Computed values

Task: estimate the r2SCAN+SOC result for an Au2Ag3(10-11) slab [R-3m] (thickness t = 9.9 Å).
Answer: surface energy γ 1.07 J m⁻²

Task: estimate the DFT-PBEsol result for fluorine on the oxygen site (5-fold site) in Sr2ScNbO6 [C2/m] (1 in every 24 substituted).
Answer: calculated largest energy gap near the Fermi level 3.087 eV and calculated HOMO-LUMO energy gap ΔEHL 0.000 eV

Q: What does DFT-HSE06 give for a neutral aluminum vacancy defect (12-fold site) in ZrCu4Al8 [Immm] (26-atom supercell, referenced to the pure elements) (remark: doubtful: it includes the strain energy of another functional's geometry)?
A: The ΔEf is -0.03 eV.

Task: estimate the DFT-PBEsol result for an ordered Hg0.6Zn0.4Te(11-20) slab [R3m] (thickness t = 4.5 Å).
Answer: IP 5.17 eV